formula  symmetry  functional  result  experimental value
YScIn2N4  R-3m  PET-MAD-S 1.6 (machine-learned potential)  volume 12.7 Å³/atom  -
boron monophosphide  #194  LDA  bulk modulus 75 GPa  BP (F-43m): bulk modulus 173 GPa